Calculated properties

Sc<sub>2</sub>InAlN<sub>4</sub> (space group Cmmm), +2% uniaxial strain along [100]
functional: DFT-PBE
lattice constant a: 6.455 Å
lattice constant b: 8.928 Å
lattice constant c: 3.141 Å
density: 5.280 g/cm³
mean distance to the nearest neighbour: 2.185 Å
shortest distance from In to its first shell of neighbours: 2.299 Å

BaLaBiCl<sub>8</sub> (space group C2)
functional: PET-OMat-S+D3(BJ) (machine-learned potential)
volume: 26.1 Å³/atom

Hf3TiO8 (space group I-42m)
functional: PBE+SOC
computed smallest direct gap: 3.541 eV

GaBNP (space group P3m1)
functional: DFT-PBE
lattice constant a: 3.209 Å
lattice constant c: 5.394 Å
density: 4.332 g/cm³
mean distance to the nearest neighbour: 1.786 Å